Calculated properties

| Formula | System | Theory | Remark | Result |
|---|---|---|---|---|
| thermal ALD of Mo on Mo(111) from MoO2Cl2, then Si2H6 | doses: 10 Pa for 2 s then 100 Pa for 10 s, with 5 s purges | a mean-field microkinetic model on r2SCAN+rVV10//rev-vdW-DF2 (worse than guessing on published processes) | this model missed its lab check; some by-products' volatility is assumed; a real surface may go on oxidising; no growth of Mo, with solid SiO2 favoured; that may be false, as this functional puts deposition too far uphill; not yet steady | net Mo atom uptake per ALD cycle at 400 °C -0.0054 atoms/nm² |
| MoSi₂ thermal ALD with an ABC sequence of MoO₂Br₂, Si₂Cl₆ and H₂ on Si-terminated hexagonal MoSi₂(101̄1) | doses: 10 Pa for 2 s then 100 Pa for 10 s then 100 Pa for 10 s, with 5 s purges | a mean-field microkinetic model on rev-vdW-DF2 (worse than guessing on published processes) | this model missed its lab check; some by-products' volatility is assumed; saturation is unsure, as dense layers rebuild the surface; no growth of MoSi2, with solid SiO2 favoured; that may be false, as this functional puts deposition too far uphill | net Mo atom uptake per ALD cycle at 400 °C 0.00 atoms/nm²; net Si atom uptake per ALD cycle at 400 °C 0.0053 atoms/nm² |
| thermal ALD of Mo₅Si₃ on Si-terminated Mo₅Si₃(110) using MoF₆ and then Si₂H₆ | doses: 10 Pa for 2 s then 100 Pa for 10 s, with 5 s purges | a mean-field microkinetic model on optB88-vdW//rev-vdW-DF2 (worse than guessing on published processes) | this model missed its lab check; some by-products' volatility is assumed; saturation is unsure, as dense layers rebuild the surface; self-limited growth, off the film's composition; the amount may depend on the film's assumed reach | net Mo atom uptake per ALD cycle at 300 °C 4.8 atoms/nm²; net Si atom uptake per ALD cycle at 300 °C 9.6 atoms/nm²; net Mo atom uptake per ALD cycle at 400 °C 6.7 atoms/nm²; net Si atom uptake per ALD cycle at 400 °C 13 atoms/nm² |
| thermal ALD of Mo₂N on Mo/N-terminated β-Mo₂N(001) from MoI₄, then H₂, then NH₃ | doses: 10 Pa for 2 s then 100 Pa for 10 s then 100 Pa for 10 s, with 5 s purges | a mean-field microkinetic model on optB88-vdW//rev-vdW-DF2 (worse than guessing on published processes) | this model missed its lab check; the model lacks some of a nitride's states, so a lack of growth may be false; growth from the precursor alone may be false; saturation is unsure, as dense layers rebuild the surface; no growth of Mo2N; that may be false, as this functional puts deposition too far uphill | net Mo atom uptake per ALD cycle at 100 °C 0.00 atoms/nm²; net N atom uptake per ALD cycle at 100 °C 0.00 atoms/nm²; net Mo atom uptake per ALD cycle at 200 °C 0.053 atoms/nm²; net N atom uptake per ALD cycle at 200 °C 0.053 atoms/nm² |